Q: What does CHGNet 0.3.0 (machine-learned potential) give for a (010)-oriented Ca2MgWO6 surface [P21/c] (11.1 Å slab)?
A: The E_surf is 1.1 J/m².

Q: What does DFT-HSE06 give for a (001)-oriented scheelite-type RbO4I surface (9.7 Å slab)?
A: The mean nearest-neighbor separation is 1.964 angstrom, the separation of the film's two opposite outermost atomic planes is 8.493 angstrom and the shortest nearest-neighbor distance is 1.757 angstrom.

Q: What does DFT-PBEsol give for a (010) slab of ordered Mg0.5Hg0.5S (thickness ≈ 9 Å, indices referred to the ordered cell)?
A: The electron affinity χ is 4.3 eV.

Q: What does DFT-PBEsol give for Mn6Fe2Co [Immm]?
A: The V/N is 11 Å3/atom.

Task: estimate the r2SCAN+rVV10 result for the point defect C_B (site 2 of 6) in Na3B20 [P2/m] (substituted fraction x = 1/40).
Answer: density of states within about 0.4 eV of the Fermi energy 0.043 states/eV per atom

Q: What does DFT-HSE06 give for NbMo5 [C2/m]?
A: The density of states within about 0.4 eV of the Fermi energy is 0.450 states/eV per atom.

Q: What does SevenNet-0 (machine-learned potential) give for Nb4CoIr3Pb4 [P-43m]?
A: The V/N is 21 Å3/atom.

Q: What does DFT-PBEsol give for a (11-20)-oriented LiDySe2 surface [R-3m] (4.0 Å slab)?
A: The maximum local spin moment is 4.797 μ_B.